formula & space group & system & functional & remark & result \\
\hline
Sb2SeS2 & - & sheet, -1.5% biaxial strain in its plane & MACE-MPA-0 (machine-learned potential) & - & E$_{strain}$ 1.758 meV/atom; mean in-plane stress (σ$_{xx}$ + σ$_{yy}$)/2 (negative in compression) -0.444 N/m \\
Sn$_9$Si$_7$ (tin silicide) & P3m1, #156 & (0001)-plane biaxial strain: +0.75% & MACE-MPA-0 (machine-learned potential) & - & E$_{strain}$ 0.852 meV/atom; mean in-plane stress σ$_∥$ (positive = tensile) 0.632 GPa \\
Ti-Cr compound TiCr$_2$ & Fd$\bar{3}$m, #227 & under uniaxial strain of +2.4% in the [111] direction, other dimensions fixed & r²SCAN & doubtful & E$_{strain}$ 7.106 meV/atom \\
Pd8Sn3 & C2/m & +4.5% uniaxial strain along [100] & r²SCAN & - & E$_{strain}$ 6.619 meV/atom; uniaxial stress (+ tensile, − compressive) 2.900 GPa \\
BaSiO$_3$ & P2$_1$2$_1$2$_1$, #19 & (001)-plane biaxial strain: +1.2% & rigid-ion Morse (force field) & - & E$_{strain}$ 1.497 meV/atom; mean in-plane stress σ$_∥$ (positive = tensile) 1.194 GPa \\
Mo$_2$S$_3$ (molybdenum sulfide) & P2$_1$/m, #11 & (001) biaxial strain, ε$_∥$ = +2.25%, ε$_⊥$ = 0 & PBEsol & - & E$_{strain}$ 12.11 meV/atom; mean in-plane stress σ$_∥$ (positive = tensile) 5.439 GPa \\
wolframite-type GaTaO$_4$ & P2/c, #13 & (010)-plane biaxial strain: -1% & PET-OMAD-S (machine-learned potential) & - & E$_{strain}$ 2.339 meV/atom; mean in-plane stress σ$_∥$ (positive = tensile) -3.539 GPa \\
Nb$_7$Ge (niobium germanide) & I4/mmm, #139 & +1.5% [110] uniaxial strain & PET-OMat-S (machine-learned potential) & - & E$_{strain}$ 1.120 meV/atom; uniaxial stress (+ tensile, − compressive) 1.302 GPa \\
Rh5Cu2 & Immm & +2.4% uniaxial strain along [001] & PET-OMAD-S (machine-learned potential) & - & E$_{strain}$ 6.245 meV/atom; uniaxial stress (+ tensile, − compressive) 6.058 GPa \\
Lu-Ni-Ga-Al compound LuNi$_4$Ga$_2$Al & R$\bar{3}$m, #166 & (10$\bar{1}$0) biaxial strain, ε$_∥$ = +1%, ε$_⊥$ = 0 & MACE-MPA-0 (machine-learned potential) & - & E$_{strain}$ 1.902 meV/atom; mean in-plane stress σ$_∥$ (positive = tensile) 2.141 GPa \\
β-BeO & - & (001)-plane biaxial strain: -1% & PBEsol & - & E$_{strain}$ 2.004 meV/atom; mean in-plane stress σ$_∥$ (positive = tensile) -4.117 GPa \\
Ca-Au-Ga compound CaAuGa$_6$ & P4/mmm, #123 & (001) biaxial strain, ε$_∥$ = +3%, ε$_⊥$ = 0 & PBEsol & - & E$_{strain}$ 13.79 meV/atom; mean in-plane stress σ$_∥$ (positive = tensile) 3.535 GPa \\
delafossite YCuO$_2$ & R$\bar{3}$m, #166 & (10$\bar{1}$0)-plane biaxial strain: -1.2% & PET-OMAD-S (machine-learned potential) & - & E$_{strain}$ 3.718 meV/atom; mean in-plane stress σ$_∥$ (positive = tensile) -3.302 GPa \\
Fe-Pt compound FePt$_3$ & I4/mmm, #139 & (001)-plane biaxial strain: -1.5% & EAM (force field) & - & E$_{strain}$ 4.794 meV/atom; mean in-plane stress σ$_∥$ (positive = tensile) -3.728 GPa \\
RbGaHf$_2$O$_6$ (rubidium gallium hafnium oxide) & P4/mmm, #123 & (110)-plane biaxial strain: +4.5% & PBEsol & doubtful: two programs disagree under PBEsol & E$_{strain}$ 51.94 meV/atom \\
HfScRu & Pmmm & +1.5% uniaxial strain along [010] & MACE-MPA-0 (machine-learned potential) & - & E$_{strain}$ 1.735 meV/atom; uniaxial stress (+ tensile, − compressive) 1.993 GPa \\
V-Pd compound VPd$_3$ & Fmmm, #69 & (001)-plane biaxial strain: +1% & PET-OMat-S (machine-learned potential) & - & E$_{strain}$ 1.908 meV/atom; mean in-plane stress σ$_∥$ (positive = tensile) 2.043 GPa \\
Ti$_2$Fe$_2$Rh$_2$GaAl & P$\bar{4}$m2, #115 & shear strain of +4.5% between the [100] and [001] directions & PET-OMat-S+D3(BJ) (machine-learned potential) & - & E$_{strain}$ 9.655 meV/atom; shear component of the stress tensor 5.353 GPa \\
Ga3Al5N7P & P3m1 & +1.5% shear strain between [1-100] and [0001] & SevenNet-0 (machine-learned potential) & - & E$_{strain}$ 0.518 meV/atom; shear component of the stress tensor 0.924 GPa \\
Mn-Fe-Pt-Pd compound MnFe$_2$Pt$_2$Pd$_5$ & P4mm, #99 & (001)-plane biaxial strain: -0.8% & PBEsol & doubtful & E$_{strain}$ 1.509 meV/atom \\
hcp Fe & P63/mmc & +3.6% shear strain between [11-20] and [1-100] & EAM (force field) & - & E$_{strain}$ 1.164 meV/atom; shear component of the stress tensor 0.818 GPa \\
NiAs-type AlAs & P6$_3$/mmc, #194 & +2% [0001] uniaxial strain & PBEsol & doubtful & E$_{strain}$ 2.056 meV/atom \\
AlAgF$_6$ (aluminum silver fluoride) & R$\bar{3}$, #148 & -1% [0001] uniaxial strain & PBEsol & - & E$_{strain}$ 0.315 meV/atom; uniaxial stress (+ tensile, − compressive) -0.613 GPa \\
AgNi2IO6 & R3 & +1% biaxial strain in the (0001) plane & PET-OMat-S (machine-learned potential) & not the ground state & E$_{strain}$ 1.756 meV/atom; mean in-plane stress σ$_∥$ (positive = tensile) 2.341 GPa \\
InGa$_6$As$_3$Sb$_4$ & R3m, #160 & (0001)-plane biaxial strain: -1% & PBEsol & - & E$_{strain}$ 2.223 meV/atom; mean in-plane stress σ$_∥$ (positive = tensile) -1.242 GPa \\
GdCoPb5 & P4/mmm & -1% biaxial strain in the (001) plane & SevenNet-l3i5 (machine-learned potential) & - & E$_{strain}$ 1.196 meV/atom; mean in-plane stress σ$_∥$ (positive = tensile) -0.729 GPa \\
BaCu$_2$SiSe$_4$ & I222, #23 & +1.6% [100] uniaxial strain & r²SCAN & - & E$_{strain}$ 1.342 meV/atom; uniaxial stress (+ tensile, − compressive) 1.029 GPa \\
SmIr3B & Pm-3m & -0.75% biaxial strain in the (001) plane & PET-OMat-S (machine-learned potential) & - & E$_{strain}$ 2.305 meV/atom; mean in-plane stress σ$_∥$ (positive = tensile) -3.239 GPa \\
BaSrZr$_2$O$_6$ (barium strontium zirconium oxide) & Imm2, #44 & -2% [100] uniaxial strain & r²SCAN & - & E$_{strain}$ 4.461 meV/atom; uniaxial stress (+ tensile, − compressive) -4.774 GPa \\
monoclinic Pt$_3$Si & - & (001)-plane biaxial strain: +0.75% & CHGNet 0.3.0 (machine-learned potential) & - & E$_{strain}$ 0.091 meV/atom; mean in-plane stress σ$_∥$ (positive = tensile) 0.337 GPa \\
Hf3ZrO8 & Amm2 & +2% biaxial strain in the (001) plane & PBEsol & - & E$_{strain}$ 15.58 meV/atom; mean in-plane stress σ$_∥$ (positive = tensile) 11.03 GPa \\
PbGe$_3$C$_2$ & P3m1, #156 & (11$\bar{2}$0)-plane biaxial strain: -0.75% & CHGNet 0.3.0 (machine-learned potential) & doubtful: it relaxed to a cell whose proportions differ from the given one's by over 8% & E$_{strain}$ 0.687 meV/atom; mean in-plane stress σ$_∥$ (positive = tensile) -0.754 GPa \\